Simulation summary

tetragonal BeLi2GeSe4 (I-4) / r2SCAN / average volume of lithium atoms by Bader partitioning 3.8 Å^3 / average volume of beryllium atoms by Bader partitioning 2.4 Å^3 / average volume of germanium atoms by Bader partitioning 15.8 Å^3 / average volume of selenium atoms by Bader partitioning 36.8 Å^3
monoclinic Hg2K2Rb2O (C2/m) / r2SCAN / average volume of rubidium atoms by Bader partitioning 33.8 Å^3 / average volume of potassium atoms by Bader partitioning 27.0 Å^3 / average volume of mercury atoms by Bader partitioning 52.6 Å^3 / average volume of oxygen atoms by Bader partitioning 22.1 Å^3
GdYO3 (Pnma) / r2SCAN / average volume of yttrium atoms by Bader partitioning 13.4 Å^3 / average volume of gadolinium atoms by Bader partitioning 14.3 Å^3 / average volume of oxygen atoms by Bader partitioning 15.1 Å^3
hexagonal MnHf6Sb2 (P-62m) / r2SCAN / average volume of hafnium atoms by Bader partitioning 17.9 Å^3 / average volume of manganese atoms by Bader partitioning 21.3 Å^3 / average volume of antimony atoms by Bader partitioning 29.8 Å^3
La3P2S (Immm) / r²SCAN+rVV10 / average volume of lanthanum atoms by Bader partitioning 22.4 Å^3 / average volume of phosphorus atoms by Bader partitioning 32.2 Å^3 / average volume of sulfur atoms by Bader partitioning 29.4 Å^3
monoclinic Ba4PI2Br (P2/m) / r²SCAN+rVV10 / average volume of barium atoms by Bader partitioning 30.9 Å^3 / average volume of phosphorus atoms by Bader partitioning 43.2 Å^3 / average volume of iodine atoms by Bader partitioning 51.6 Å^3 / average volume of bromine atoms by Bader partitioning 39.4 Å^3
orthorhombic GaPd14Te (Amm2) / r2SCAN / average volume of palladium atoms by Bader partitioning 15.5 Å^3 / average volume of gallium atoms by Bader partitioning 11.8 Å^3 / average volume of tellurium atoms by Bader partitioning 17.4 Å^3
NaMg2AlF8 (Cmmm) / r2SCAN / average volume of sodium atoms by Bader partitioning 7.3 Å^3 / average volume of magnesium atoms by Bader partitioning 4.6 Å^3 / average volume of aluminum atoms by Bader partitioning 3.1 Å^3 / average volume of fluorine atoms by Bader partitioning 14.1 Å^3
monoclinic ZnBa2Si2 (C2/m) / r2SCAN / average volume of barium atoms by Bader partitioning 29.4 Å^3 / average volume of zinc atoms by Bader partitioning 22.0 Å^3 / average volume of silicon atoms by Bader partitioning 30.8 Å^3
CdV2O6 (C2/m) / r2SCAN / average volume of cadmium atoms by Bader partitioning 14.2 Å^3 / average volume of vanadium atoms by Bader partitioning 7.2 Å^3 / average volume of oxygen atoms by Bader partitioning 15.5 Å^3
monoclinic CuSbTe3 (P2_1/m) / r²SCAN+rVV10 / average volume of copper atoms by Bader partitioning 14.0 Å^3 / average volume of antimony atoms by Bader partitioning 26.8 Å^3 / average volume of tellurium atoms by Bader partitioning 33.9 Å^3
Mg3Sn(CO3)4 (R32) / r2SCAN / average volume of magnesium atoms by Bader partitioning 4.7 Å^3 / average volume of tin atoms by Bader partitioning 18.1 Å^3 / average volume of carbon atoms by Bader partitioning 2.9 Å^3 / average volume of oxygen atoms by Bader partitioning 13.8 Å^3
Ti3N (R-3c) / r2SCAN / average volume of titanium atoms by Bader partitioning 14.5 Å^3 / average volume of nitrogen atoms by Bader partitioning 11.7 Å^3
rhombohedral FeLi4H6 (R-3c) / r2SCAN / average volume of lithium atoms by Bader partitioning 3.5 Å^3 / average volume of iron atoms by Bader partitioning 11.8 Å^3 / average volume of hydrogen atoms by Bader partitioning 9.8 Å^3
tetragonal Bi4AgPt3Sr2 (P-4m2) / r²SCAN+rVV10 / average volume of strontium atoms by Bader partitioning 20.7 Å^3 / average volume of platinum atoms by Bader partitioning 28.2 Å^3 / average volume of silver atoms by Bader partitioning 22.2 Å^3 / average volume of bismuth atoms by Bader partitioning 27.3 Å^3
orthorhombic CuRhCa (Imma) / r2SCAN / average volume of calcium atoms by Bader partitioning 12.9 Å^3 / average volume of rhodium atoms by Bader partitioning 22.0 Å^3 / average volume of copper atoms by Bader partitioning 16.0 Å^3